Simulation summary

a Si dangling bond (backed by two Si and one O) near the interface of HfO2/SiO2 on Si(001) (model 2), 0.5 Å into the Si from interface 1, the upper (001) face of Si against SiO2, total charge 0, reaction: Si• + HF → Si-F + H by RPBE (remark: one path at one site in one model; the released atom ends up bonded, not free; not checked against measurements) => transition-state energy relative to the isolated neutral dangling bond and gas-phase HF 0.86 eV, energy of the reaction-path end point relative to the neutral dangling bond and HF at infinite separation -1.80 eV